First-principles data

Mo(N(CH3)2)4 adsorbed on Mo(110) precovered with 14.3 Si per nm² (1.75 nm² cell) was studied in rev-vdW-DF2 (remark: this method missed its lab check on clean surfaces; includes a transfer of charge that depends on the cell, and is probably overstated; an adsorbed state may be short-lived; it binds differently on the clean surface), where its weakening of adsorption relative to the clean surface (positive if weaker) equals 2.64 eV.
NH2 adsorbed on Ru(0001) precovered with 1.3 dmpd per nm² (1.59 nm² cell, dmpd: 2,4-dimethylpentadienyl) was studied in r2SCAN+rVV10//rev-vdW-DF2 (remark: the same calculation in rev-vdW-DF2 missed its lab check on clean surfaces; the clean surface's cell may differ in width), where its weakening of adsorption relative to the clean surface (positive if weaker) equals 0.12 eV.